| formula | symmetry | system | functional | computed widest DOS gap near the Fermi level E_F [eV] | computed occupied-unoccupied gap [eV] |
|---|---|---|---|---|---|
| Mo4S2Se5Te | Pm | neutral tellurium-on-molybdenum antisite (next to 1 S, 3 Se and 2 Te), 24-atom supercell | HSE06+D3(BJ) | 0.501 | 0.501 |